Calculations on the scandium selenide Sc₅Se₈ (space group C2/m) with r2SCAN+rVV10 yield a density of 4.47 g/cm³, an energy above competing phases of 78 meV/atom, a cohesive energy of 5.11 eV/atom and a states at Fermi level of 0.36 per eV per atom.
With DFT-r2SCAN, we obtain for the Ta-Ir-Al compound Ta₃Ir₄Al (space group P4/mmm) a density of 18.25 g/cm³, an energy above competing phases of 6 meV/atom, a cohesive energy of 7.77 eV/atom and a states at Fermi level of 0.57 per eV per atom.
Calculations on the rubidium rhodium phosphide RbRhP (space group P4/nmm) with DFT-r2SCAN yield a density of 4.15 g/cm³, an energy above competing phases of -5 meV/atom, a cohesive energy of 3.91 eV/atom and a states at Fermi level of 0.51 per eV per atom.
Calculations on BiMnS2Cl (space group Pnma) with DFT-r2SCAN yield a density of 5.34 g/cm³, an energy above competing phases of -19 meV/atom and a cohesive energy of 3.49 eV/atom.
With DFT-r2SCAN, we obtain for the zirconium selenide Zr₂Se (space group P6₃/mmc) a density of 6.60 g/cm³, an energy above competing phases of 41 meV/atom, a cohesive energy of 5.65 eV/atom and a states at Fermi level of 0.47 per eV per atom.
With DFT-r2SCAN, we obtain for La3HgO (space group Pm-3m) a density of 8.15 g/cm³, an energy above competing phases of 3 meV/atom, a cohesive energy of 4.50 eV/atom and a states at Fermi level of 0.64 per eV per atom.
Calculations on CaMnO₂Cl (space group C2/m) with DFT-r2SCAN yield a density of 3.35 g/cm³, an energy above competing phases of 10 meV/atom and a cohesive energy of 5.02 eV/atom.
With r2SCAN+rVV10, we obtain for SiTe2 (space group C2/c) a density of 4.79 g/cm³, an energy above competing phases of 60 meV/atom and a cohesive energy of 3.30 eV/atom. Experimentally, SiTe2 (phase not stated) has a density of 4.39 g/cm³.
Calculations on the Na-Ba-In compound Na₂Ba₂In (space group P4/mbm) with DFT-r2SCAN yield a density of 3.57 g/cm³, an energy above competing phases of 163 meV/atom, a cohesive energy of 1.82 eV/atom and a states at Fermi level of 0.99 per eV per atom.
With r2SCAN+rVV10, we obtain for wurtzite CdS (space group P63mc) a density of 4.79 g/cm³, an energy above competing phases of -396 meV/atom and a cohesive energy of 2.98 eV/atom. As measured, it has a density of 4.82 g/cm³ (greenockite, hexagonal) and a cohesive energy of 2.84 eV per atom (heats of formation).
Calculations on the strontium titanium niobium oxide SrTi₂Nb₂O₆ (space group P4/mmm) with DFT-HSE06 yield a density of 5.82 g/cm³ and an energy above competing phases of 50 meV/atom.
With r2SCANh, we obtain for the niobium oxide Nb₃O (space group R3̄c) a density of 8.28 g/cm³ and an energy above competing phases of 140 meV/atom.